Calculated properties

RuAl2 (I4/mmm), Nb substituting for Al, 1 in 18
functional: r2SCAN+D3(BJ)-ATM
remark: doubtful: the moment doesn't fit the electron count, so bands are partly filled on this k-mesh
net magnetic moment of the simulation cell (spin only): 1.482 μB
highest spin moment of any atom: 0.400 μB

AcLiSbH (P3m1), neutral antimony vacancy (V_Sb), 32-atom cell, from the pure elements
functional: DFT-PBEsol
formation enthalpy: 3.7 eV

Sn2Zn2PAs3 (C2), germanium replacing phosphorus (Ge_P), 1 in 4
functional: DFT (LDA)
ΔE_sub: 1.0 eV

Zn2Cd2S3Se (Amm2), neutral selenium antisite on the sulfur site (Se_S) (site 1 of 2), 32-atom cell, from the pure elements
functional: SevenNet-0 (machine-learned potential)
formation enthalpy: 0.1 eV